We ran revTPSS on Sc2Fe3Al in R-3m and found that its density is 5.47 g/cm³ and its states at Fermi level is 0.84 per eV per atom.